[ωB97M-V/SMD//B3LYP-D4] first intermediate in the aqueous cleavage of the Si-Sn bond of Si(OH)3-SnH3 (a cluster model of SiGeSn) by F⁻, 3 further explicit waters, etchant at 1 mol/L, associative path; at this point: adduct: Wiberg bond index (WBI) for the Si-Sn bond to the departing group = 0.62, q_IAO(central Si) = 1.70 e, net atomic charge of the leaving Sn from IAO population analysis = 0.10 e, Si-F WBO (newly formed bond) = 0.49
[transition-state theory with Eckart tunneling on CCSD(T)//ωB97X-D3(BJ)] the gas-phase addition OsO4 + CH4 → OsO2(CH3O)(OH) (remark: not checked against measurements; may be far slower at low pressure; its basis overbinds saddles with such heavy atoms, so the barrier is probably too low): decadic logarithm of the reaction rate constant in cm³ per molecule per second at 100 °C in the high-pressure limit = -36.7, decadic logarithm of the reaction rate constant in cm³ per molecule per second at 200 °C in the high-pressure limit = -31.6, decadic logarithm of the reaction rate constant in cm³ per molecule per second at 300 °C in the high-pressure limit = -28.2, decadic logarithm of the reaction rate constant in cm³ per molecule per second at 400 °C in the high-pressure limit = -25.7
[GGA-PBEsol] osbornite (TiN), diffusion of the Au_Ti-Vac_Ti complex, path: the lowest for long-range travel (remark: not checked against measurements): activation energy for migration under hydrostatic strain, volume change -1.5% = 4.242 eV, activation energy for migration under hydrostatic strain, volume change +1.5% = 3.974 eV, diffusion barrier with -2% equibiaxial strain applied in the (001) plane (most favourable orientation) = 4.257 eV, diffusion barrier with +2% equibiaxial strain applied in the (001) plane (most favourable orientation) = 3.680 eV, minimum hopping barrier among orientations at ε = -1% under uniaxial stress σ ∥ [100] = 4.131 eV, minimum hopping barrier among orientations at ε = +1% under uniaxial stress σ ∥ [100] = 4.026 eV
[r2SCAN+rVV10] clean Cu(111) surface, tricarbonyl(trimethylenemethane)ruthenium adsorbed on a full inhibitor layer of diethyl sulfide (bound by Et2S → C4H9S* + ½ H2; 2.7 per nm²), less one molecule per cell,, surface cell area 1.48 nm² (remark: the inhibitors move aside, over an unknown barrier): closest C···Cu contact, C of the molecule to Cu of the surface = 2.06 Å, precursor Ru height above the top non-hydrogen atom of the undisturbed layer = -1.2 Å, total Bader charge of the adsorbed molecule = -0.81 e